First-principles data

triclinic ordered Mg₀.₅Cd₀.₂₅Zn₀.₂₅O [#1], neutral missing O atom (site 8 of 8), 32-atom cell by HSE06@PBE => calculated widest gap near the Fermi level 1.932 eV, calculated gap between filled and empty levels 1.932 eV
InF3 [R-3c], Pb substituting for In, 1 in 8 by HSE06@PBE => calculated widest gap near the Fermi level 3.133 eV, calculated gap between filled and empty levels 1.112 eV, net spin moment of the cell 0.990 μB, largest spin moment on one atom 0.290 μB [experiment: undoped InF3 (R-3c): band gap 8.2 eV]
monoclinic GeSi₆ [#8], As-for-Ge substitution (site 2 of 2), 1 in 6 by GFN1-xTB (tight binding) => calculated widest gap near the Fermi level 0.365 eV, calculated gap between filled and empty levels 0.000 eV
orthorhombic perovskite BaTiO₃, N-for-O substitution (next to 2 Ti), 1 in 18 by PBE+U => calculated widest gap near the Fermi level 1.170 eV, calculated gap between filled and empty levels 0.857 eV [experiment: undoped BaTiO3 (tetragonal, P4mm): band gap 3.3 eV]
BaPbTi2O6 [I4mm] by hybrid DFT (HSE06) => calculated widest gap near the Fermi level 3.177 eV, calculated gap between filled and empty levels 3.177 eV
tetragonal ordered PbZr₀.₅Ti₀.₅O₃ [#99] by r2SCAN0 => calculated widest gap near the Fermi level 4.097 eV, calculated gap between filled and empty levels 4.097 eV
tetragonal LiF [#139], Cd-for-Li substitution, under +0.5% of biaxial strain in the (001) plane, 1 in 16 by HSE06@PBE => calculated widest gap near the Fermi level 5.544 eV, calculated gap between filled and empty levels 1.173 eV, net spin moment of the cell 1 μB, largest spin moment on one atom 0.248 μB [experiment: undoped LiF (Fm-3m): band gap 13.6 eV (direct, at zone centre)]
Si2COS [Cc], neutral O vacancy, 30-atom cell by DFT (PBEsol) => calculated widest gap near the Fermi level 1.884 eV, calculated gap between filled and empty levels 1.884 eV
t-ZrO₂, P-for-O substitution, 1 in 16 by DFT (PBEsol) (remark: doubtful) => calculated widest gap near the Fermi level 1.014 eV, calculated gap between filled and empty levels 0.282 eV [experiment: undoped ZrO2 (tetragonal, P42/nmc): band gap 5.8 eV]
cubic ordered Al₀.₇₅Ga₀.₂₅As [#215] by DFT (PBEsol) => calculated widest gap near the Fermi level 1.062 eV, calculated gap between filled and empty levels 1.062 eV [experiment: Al0.75Ga0.25As (alloy, F-43m): band gap 2.0 eV (300 K, indirect, Schottky barrier photoresponse)]
monoclinic InGaO₃ [#8] by PBE0@PBE => calculated widest gap near the Fermi level 3.753 eV, calculated gap between filled and empty levels 3.753 eV [experiment: InGaO3 (β-Ga2O3 type, C2/m): band gap 3.3 eV (approximate)]
monoclinic ordered Sc₀.₆₂₅Al₀.₃₇₅N [#12] by hybrid DFT (HSE06) => calculated widest gap near the Fermi level 1.581 eV, calculated gap between filled and empty levels 1.581 eV
tetragonal Pb₆SnSe₇ [#139], neutral missing Pb atom (site 2 of 3), 28-atom cell by WC => calculated widest gap near the Fermi level 0.381 eV, calculated gap between filled and empty levels 0.000 eV
rhombohedral YScO₃ [#155], Cl-for-O substitution (site 1 of 2), 1 in 18 by DFT (r2SCAN) => calculated widest gap near the Fermi level 4.630 eV, calculated gap between filled and empty levels 0.000 eV [experiment: YScO3 (amorphous): band gap 6.0 eV (film)]
zinc-blende GaAs by DFT (r2SCAN) => calculated widest gap near the Fermi level 0.523 eV, calculated gap between filled and empty levels 0.523 eV [experiment: band gap 1.43 eV (zincblende)]
B1 NaF, Zn-for-Na substitution, 1 in 16 by HSEsol => calculated widest gap near the Fermi level 5.604 eV, calculated gap between filled and empty levels 1.145 eV, net spin moment of the cell 1 μB, largest spin moment on one atom 0.400 μB [experiment: undoped NaF (Fm-3m): band gap 11.0 eV]